| Crystal | Space group | Functional | Result |
|---|---|---|---|
| Au<sub>8</sub>In<sub>2</sub>Si | No. 8 | r2SCAN | Au 5d orbital occupancy per atom 9.7; barycentre of the filled part of the Au 5d band referenced to the Fermi energy -4.76 eV; In 5s orbital occupancy per atom 1.4; barycentre of the filled part of the In 5s band referenced to the Fermi energy -5.67 eV; In 5p orbital occupancy per atom 2.3; barycentre of the filled part of the In 5p band referenced to the Fermi energy -3.97 eV |
| ScPdZn<sub>2</sub> | No. 63 | r2SCAN | Sc 3d orbital occupancy per atom 2.0; barycentre of the filled part of the Sc 3d band referenced to the Fermi energy -2.00 eV; Pd 4d orbital occupancy per atom 9.5; barycentre of the filled part of the Pd 4d band referenced to the Fermi energy -3.61 eV; Zn 3d orbital occupancy per atom 10; barycentre of the filled part of the Zn 3d band referenced to the Fermi energy -7.37 eV |
| Zr2Cu2In | Cmmm | r2SCAN | In 5p orbital occupancy per atom 2.5; barycentre of the filled part of the In 5p band referenced to the Fermi energy -2.55 eV |
| YAg<sub>2</sub>IO<sub>6</sub> | No. 148 | r2SCAN | Ag 4d orbital occupancy per atom 9.9; DOS-weighted average of E − E<sub>VBM</sub> over occupied Ag 4d states -1.32 eV; Y 4d orbital occupancy per atom 1.2; DOS-weighted average of E − E<sub>VBM</sub> over occupied Y 4d states -3.93 eV; I 5p orbital occupancy per atom 1.4; DOS-weighted average of E − E<sub>VBM</sub> over occupied I 5p states -6.92 eV |
| Sc4GeN3 | P63/mmc | r2SCAN | N 2p orbital occupancy per atom 4.2; barycentre of the filled part of the N 2p band referenced to the Fermi energy -4.01 eV |
| La<sub>6</sub>Co<sub>3</sub>In | No. 11 | r2SCAN | In 5s orbital occupancy per atom 1.3; barycentre of the filled part of the In 5s band referenced to the Fermi energy -5.18 eV; In 5p orbital occupancy per atom 2.1; barycentre of the filled part of the In 5p band referenced to the Fermi energy -1.07 eV |
| Ba<sub>2</sub>ZnIn | No. 123 | r2SCAN | In 5p orbital occupancy per atom 3.1; barycentre of the filled part of the In 5p band referenced to the Fermi energy -0.91 eV |
| La15In4Al | P4/mmm | r2SCAN | In 5p orbital occupancy per atom 2.1; barycentre of the filled part of the In 5p band referenced to the Fermi energy -1.20 eV; Al 3p orbital occupancy per atom 2.1; barycentre of the filled part of the Al 3p band referenced to the Fermi energy -1.18 eV |
| Sr<sub>3</sub>Fe<sub>2</sub>Ge<sub>3</sub>O<sub>12</sub> | No. 230 | r2SCAN+U | O 2p orbital occupancy per atom 5.1; DOS-weighted average of E − E<sub>VBM</sub> over occupied O 2p states -1.99 eV |
| Cu3Au-type La<sub>3</sub>In | - | r2SCAN | In 5p orbital occupancy per atom 2.2; barycentre of the filled part of the In 5p band referenced to the Fermi energy -1.19 eV |
| MnRuIrSn | F-43m | r2SCAN | Mn 3d orbital occupancy per atom 5.5; barycentre of the filled part of the Mn 3d band referenced to the Fermi energy -3.05 eV; Ru 4d orbital occupancy per atom 7.6; barycentre of the filled part of the Ru 4d band referenced to the Fermi energy -2.40 eV; Ir 5d orbital occupancy per atom 8.2; barycentre of the filled part of the Ir 5d band referenced to the Fermi energy -3.22 eV |
| CrNi<sub>12</sub>In<sub>3</sub> | No. 123 | r2SCAN | In 5p orbital occupancy per atom 2.5; barycentre of the filled part of the In 5p band referenced to the Fermi energy -4.09 eV |
| Hf<sub>4</sub>NSe<sub>5</sub> | No. 12 | r2SCAN | Hf 5d orbital occupancy per atom 2.5; barycentre of the filled part of the Hf 5d band referenced to the Fermi energy -3.27 eV; N 2p orbital occupancy per atom 4.1; barycentre of the filled part of the N 2p band referenced to the Fermi energy -5.56 eV; Se 4p orbital occupancy per atom 4.4; barycentre of the filled part of the Se 4p band referenced to the Fermi energy -3.40 eV |
| LaC<sub>2</sub>AtO<sub>6</sub> | No. 15 | r2SCAN | La 5d orbital occupancy per atom 1.0; DOS-weighted average of E − E<sub>VBM</sub> over occupied La 5d states -4.64 eV; La 4f orbital occupancy per atom 0.2; DOS-weighted average of E − E<sub>VBM</sub> over occupied La 4f states -3.23 eV; C 2p orbital occupancy per atom 1.4; DOS-weighted average of E − E<sub>VBM</sub> over occupied C 2p states -6.62 eV |
| Sr9In4 | I4/m | r2SCAN | In 5s orbital occupancy per atom 1.7; barycentre of the filled part of the In 5s band referenced to the Fermi energy -4.99 eV; In 5p orbital occupancy per atom 3.5; barycentre of the filled part of the In 5p band referenced to the Fermi energy -0.79 eV |
| La<sub>2</sub>Mg<sub>4</sub>PdPt | No. 38 | r2SCAN | Pt 5d orbital occupancy per atom 9.2; barycentre of the filled part of the Pt 5d band referenced to the Fermi energy -3.47 eV |
| PtV<sub>4</sub>S<sub>8</sub> | No. 194 | r2SCAN | Pt 5d orbital occupancy per atom 8.5; barycentre of the filled part of the Pt 5d band referenced to the Fermi energy -4.29 eV; V 3d orbital occupancy per atom 3.9; barycentre of the filled part of the V 3d band referenced to the Fermi energy -2.56 eV; S 3p orbital occupancy per atom 4.4; barycentre of the filled part of the S 3p band referenced to the Fermi energy -4.13 eV |
| V6CrSn | Pm-3 | r2SCAN | Sn 5p orbital occupancy per atom 3.2; barycentre of the filled part of the Sn 5p band referenced to the Fermi energy -3.69 eV |
| Ba<sub>3</sub>Ga<sub>2</sub>Sb<sub>4</sub> | No. 15 | r2SCAN+rVV10 | Ba 5p orbital occupancy per atom 6.0; DOS-weighted average of E − E<sub>VBM</sub> over occupied Ba 5p states -13.95 eV; Ga 4s orbital occupancy per atom 1.2; DOS-weighted average of E − E<sub>VBM</sub> over occupied Ga 4s states -6.86 eV; Ga 4p orbital occupancy per atom 2.1; Sb 5s orbital occupancy per atom 1.6 |
| C9H14N2O7 | P21 | r2SCAN+rVV10 | N 2p orbital occupancy per atom 3.7; DOS-weighted average of E − E<sub>VBM</sub> over occupied N 2p states -4.65 eV |
| VW<sub>2</sub>Mo<sub>3</sub> | No. 65 | r2SCAN | V 3d orbital occupancy per atom 3.8; barycentre of the filled part of the V 3d band referenced to the Fermi energy -1.94 eV; W 5d orbital occupancy per atom 4.9; barycentre of the filled part of the W 5d band referenced to the Fermi energy -2.82 eV; Mo 4d orbital occupancy per atom 5.2; barycentre of the filled part of the Mo 4d band referenced to the Fermi energy -2.85 eV |
| Ca<sub>3</sub>Fe<sub>5</sub>Sn<sub>3</sub>O<sub>16</sub> | No. 6 | r2SCAN+U | O 2p orbital occupancy per atom 5.2; barycentre of the filled part of the O 2p band referenced to the Fermi energy -4.41 eV |
| Y<sub>3</sub>RhGa<sub>3</sub>Ge<sub>2</sub> | No. 189 | r2SCAN | Y 4d orbital occupancy per atom 2.1; barycentre of the filled part of the Y 4d band referenced to the Fermi energy -2.88 eV; Rh 4d orbital occupancy per atom 8.3; barycentre of the filled part of the Rh 4d band referenced to the Fermi energy -3.03 eV; Ga 4s orbital occupancy per atom 1.1; barycentre of the filled part of the Ga 4s band referenced to the Fermi energy -7.17 eV |
| Ru(SO<sub>4</sub>)<sub>2</sub> | No. 12 | r2SCAN+rVV10 | Ru 4d orbital occupancy per atom 5.9; DOS-weighted average of E − E<sub>VBM</sub> over occupied Ru 4d states -2.83 eV; S 3p orbital occupancy per atom 1.3; DOS-weighted average of E − E<sub>VBM</sub> over occupied S 3p states -6.91 eV; O 2p orbital occupancy per atom 4.7; DOS-weighted average of E − E<sub>VBM</sub> over occupied O 2p states -3.82 eV |